MPB, on r2SCAN with the gap of HSE06 run on wurtzite-derived BeSiN₂ finished: minimum center-to-center spacing of two waveguides at a wavelength of 1310 nm = 2074 nm
a thermal average over PBEsol's bands (fitted to HSE06's) run on MgZrN₂ [No. 141] finished: n-type conductivity effective mass from HSE06 bands = 0.287 m₀
Boltzmann equation in r2SCAN, with Be's mass set to 79 run on MgBe2Se3 [Cc], temperature: 300, mass of: Be, mass: 79.0 finished: Tr(κ_ph)/3 at T = 300 K from the phonon Boltzmann equation at the r2SCAN level, with one atomic species assigned a different mass = 10.16 W/(m K), largest eigenvalue of κ_lat (r2SCAN, phonon BTE, T = 300 K, one element's mass altered) = 10.48 W/(m K), smallest principal component of the lattice thermal conductivity tensor at 300 K from the Boltzmann transport equation with r²SCAN and a modified mass for one element = 9.82 W/(m K), ratio of κ_ph along the most conductive direction to that along the least conductive at 300 K with one element assigned a different mass (Boltzmann transport, r²SCAN meta-GGA) = 1.07, isotopically pure average lattice thermal conductivity at 300 K (r2SCAN, BTE, one element's mass changed) = 10.37 W/(m K), average phonon linewidth-to-frequency ratio at 300 K from the r2SCAN Boltzmann transport equation with the mass of one element modified = 0.70 %
r2SCAN run on ZrCuGe [No. 62] finished: compression modulus = 146 GPa
r2SCAN run on Sr₃CuZn₂ [No. 62] finished: theoretical density = 4.15 g/cm^3, cohesion energy = 2.18 eV atom⁻¹, total DOS at the Fermi energy = 0.695 per eV per atom
r2SCAN run on Li₄TiO₄ [No. 63] finished: theoretical density = 2.61 g/cm^3, signed distance to the hull of all other phases (positive above) = -5 meV per atom, cohesion energy = 5.07 eV atom⁻¹
r2SCAN+D4 run on P₄Se₃ [No. 62] finished: E_f = -0.05 eV atom⁻¹
Boltzmann equation in r2SCAN+U run on Na₂Mn₃O₇ [No. 2] finished: relative contribution of phonon coherences to the lattice thermal conductivity at 300 K (BTE, r2SCAN+U) = 6.61 %, mean fractional linewidth ⟨Γ/ω⟩ at T = 300 K from the r2SCAN+U phonon Boltzmann equation = 1.46 %
r2SCAN+rVV10 run on ordered In₀.₂₅Ga₀.₇₅As [No. 215] finished: magnetic moment per atom = 0.00 μB per atom
r2SCAN run on LiMgZr [No. 129] finished: net transport spin polarization along the majority-spin direction = 0.00 %, lowest plasma frequency ω_p along any direction = 2.78 eV, ħω_p (largest principal component) = 4.22 eV, resistivity–MFP product = 18.8 10⁻¹⁶ Ω m², minimum ρλ over the transport axes = 15.0 10⁻¹⁶ Ω m², (ρλ)_max (worst axis) = 37.9 10⁻¹⁶ Ω m²
HSE06 run on MgCoF6 [R-3] finished: calculated bandgap energy = 3.06 eV
r2SCAN+rVV10 run on BaAu3Bi3 [P63/m] finished: compression modulus = 53 GPa